[r²SCAN] NbVCr in Imma, (121) surface: specific surface energy = 2.84 J/m^2
[r²SCAN] Ta6MoFe in I4/mmm: total magnetic moment per atom = 0.00 μB/atom